Formula; Space group; Theory; Remark; Result
IrPt₅Cu₄; P4/mmm; LDA (VWN); -; density of electronic states g(E) within roughly 0.2 eV on either side of the Fermi level 1.073 states/eV per atom
Na₂H₂Te; C2/c; PET-OMat-S (machine-learned potential); without LO-TO splitting; top zone-centre optical mode 4115 1/cm